{"compound": "Cs₂MoF₅", "space_group": "P4/mmm", "method": "hybrid DFT (HSE06)", "largest single-site spin moment (m_max) [Bohr magnetons]": 2.582}
{"compound": "γ-MnS", "space_group": "P6₃mc", "system": "at 1 GPa", "method": "mBEEF", "remark": "not the ground state", "largest single-site spin moment (m_max) [Bohr magnetons]": 4.516, "lab value": "MnS (wurtzite, P63mc) at ambient pressure: ordered moment 5 μB (for Mn)"}
{"compound": "H₄MnAs₃NS₆", "space_group": "R3", "system": "+0.75% biaxial strain in the (0001) plane", "method": "r2SCAN0", "largest single-site spin moment (m_max) [Bohr magnetons]": 4.606}
{"compound": "Mg₂Al₂FeS₆", "space_group": "C2/m", "method": "BEEF-vdW", "remark": "doubtful: the cell isn't fully relaxed", "largest single-site spin moment (m_max) [Bohr magnetons]": 3.379}